Computed values

Task: estimate the HSE06+D3(BJ) result for wurtzite InN.
Answer: calculated band-gap energy 0.57 eV
When InN (P63mc) is measured, the band gap is 0.7 eV (wurtzite, 298 K, approximate).

Q: What does PBE give for the (100) surface of Cd3SSeTe [Imm2] (4.4 Å film)?
A: The valence band maximum below the vacuum level is 5.38 eV.

Task: estimate the PBE result for B1 C3 Dy1 La1 Ru6 [No. 187].
Answer: density of states N(E) averaged over approximately E<sub>F</sub> ± 0.4 eV 0.799 states/eV per atom, degree of spin polarisation around E<sub>F</sub> -38.09 % and maximum atom-resolved spin moment 4.635 μ_B

Q: What does HSE06@PBE give for the (11-20) face of Al1 Ga3 N4 [No. 156] (8.0 Å thick film)?
A: The conduction band minimum below the vacuum level is 3.59 eV.

Task: estimate the LDA result for a sheet of Sb2TeS2.
Answer: mixing energy relative to isostructural Sb<sub>2</sub>Te<sub>3</sub> and Sb<sub>2</sub>S<sub>3</sub> sheets 38.82 meV atom⁻¹

Q: What does SevenNet-l3i5+D3(BJ) (machine-learned potential) give for Bi2 Sb2 Se1 Te5 [No. 8] (remark: without LO-TO splitting)?
A: The maximum zone-center phonon frequency (no LO-TO splitting) is 161 cm^-1.

Task: estimate the PBEsol result for Ge4 Nb1 O16 Sc2 Ta1 [No. 5].
Answer: formation energy from the elements -2.48 eV/atom

Task: estimate the HSE06@PBE result for the (0 1 0) face of Al2 Ga1 In1 P4 [No. 8] (4.0 Å thick film).
Answer: conduction band minimum below the vacuum level 3.45 eV

Task: estimate the HSE06@PBE result for the (0 1 0) face of Al1 As1 Ga1 Sb1 [No. 8] (6.3 Å thick film).
Answer: valence band maximum below the vacuum level 5.44 eV

Q: What does PBE give for the (1 1 1) face of CaF2-type CoSi<sub>2</sub> (15.5 Å thick film)?
A: The surface energy γ is 1.42 J m⁻².

Q: What does LDA give for Cd substituting for Al in a sheet of AlCl3 (1 in 8)?
A: The work function is 7.92 eV.

Q: What does PBEsol give for Cs2 F2 Ga1 H4 Li1 [No. 12]?
A: The ρ<sub>calc</sub> is 4.031 g/cm^3, the mean distance to the closest neighbouring atom is 2.047 Å, the a-axis lattice constant is 10.62 Å, the length of lattice vector b is 6.020 Å, the c-axis lattice parameter is 4.957 Å and the β angle of the conventional unit cell is 90.87 degrees.

Q: What does MACE-MPA-0 (machine-learned potential) give for the (10-10) face of N1 Ta1 [No. 189] (12.0 Å thick film)?
A: The surface energy γ is 1.73 J m⁻².

Task: estimate the BLYP+D3(BJ) result for a neutral missing Ge atom in stannite Cu2GeS4Zn (periodic cell with 32 atoms).
Answer: calculated largest E<sub>g</sub> near the Fermi energy 0.441 eV and calculated energy of the lowest unoccupied state relative to the highest occupied state 0.000 eV
As measured, undoped Cu2GeS4Zn (stannite, I-42m) has a band gap of 2.25 eV (300 K, direct).

Q: What does PBEsol give for the (0 1 0) face of Cu2 Pd1 Sn1 [No. 11] (6.6 Å thick film)?
A: The work function is 4.74 eV.

Task: estimate the rev-vdW-DF2 result for the (10-10) face of N1 W1 [No. 186] (7.6 Å thick film).
Answer: work function 4.61 eV
When N1 W1 (phase not stated) is measured, the work function is 5 eV (capacitor top electrode material).